Calculated properties

Calculations on the etch step *OH + *OH → *O + H2O(g) (H2O forming from OH and a neighbouring OH; once the site has reacted with 2 HF) on clean alpha-Al₂O₃ (11̄02) (1.22 nm² cell) with r2SCAN+rVV10 yield a O-H distance at the transition state (a bond that the reaction forms) of 1.11 Å, an oxygen–hydrogen separation in the transition state for the bond that breaks of 1.42 Å, a O-Al distance at the transition state (a bond that the reaction breaks, shortest of 3) of 1.87 Å, a O-Al distance at the transition state (a bond that the reaction breaks, longest of 3) of 2.96 Å and a TS imag. freq. (lower limit) of 438 cm⁻¹.